Simulation summary

Formula  Space group  Case  Method  Remark  Result
AlGa3N4  P-43m  -  DFT-LDA  -  formation energy referenced to the F-43m phases of GaN and AlN 1.655 meV per atom
Mn2B2Si  Cmmm  -  SCAN+rVV10  doubtful: the cell isn't fully relaxed  DOS within ~0.2 eV of E_F 0.289 states/eV per atom
chlorargyrite (silver chloride)  -  uniaxial strain ∥ [111]: -1.6%  PET-OMAD-S (machine-learned potential)  -  strain energy 0.246 meV per atom; axial stress under uniaxial loading (tensile positive) -0.228 GPa
VNbC2  I41/amd  -  BEEF-vdW  -  V/N 10.2 Å³ per atom
MoAu2  Fd-3m  -  WC  -  DOS within ~0.2 eV of E_F 1.111 states/eV per atom
Ti3Au  P4/mmm  +1% biaxial strain in the (001) plane  BEEF-vdW  -  DOS within ~0.2 eV of E_F 1.011 states/eV per atom; average Fermi velocity 2.132 10⁵ m/s; strain energy 0.207 meV per atom; avg. in-plane stress (+ = tension) 0.474 GPa
KSr4  R-3m  -  HSE  -  V/N 59.9 Å³ per atom
HgZn3STe3  P3m1  -  revPBE0  -  calculated smallest direct gap 1.242 eV
CrFeF6  R-3  -  HSE  not the ground state  calculated E_gap 3.84 eV
Ga2Al2BP5  R3m  +1.5% biaxial strain in the (10-10) plane, other dimensions held  rev-vdW-DF2  -  calculated E_gap 0.78 eV
Nb3B4  Immm  +4.5% shear strain between [010] and [001]  DFT-LDA  -  DOS within ~0.2 eV of E_F 0.306 states/eV per atom
NaHS (sodium hydrosulfide)  I4/m  -  r²SCAN  -  minimum optical phonon frequency ω_min at the Γ point (imaginary modes negative) 38.74 cm⁻¹; average high-frequency dielectric constant 3.248; mean long-wavelength refractive index 1.802; linear birefringence (e-ray index minus o-ray index) -0.086
B3P2N  P3m1  -  HSE  -  calculated E_gap 1.27 eV
Ge3SeS5  P3m1  -  rVV10  without LO-TO splitting  highest Γ-point phonon frequency 369 cm⁻¹
Mo2TaNbC4  Pmmm  -  GGA-PBEsol  without LO-TO splitting  highest Γ-point phonon frequency 697 cm⁻¹
BaMgZn  P4/nmm  same cell size and shape as BaMgAu  GGA-PBEsol  -  basal-plane resistivity due to electron-phonon scattering at 300 K 25.01 micro-ohm cm; e-ph coupling constant 0.445; electron MFP at 300 K 5.274 nm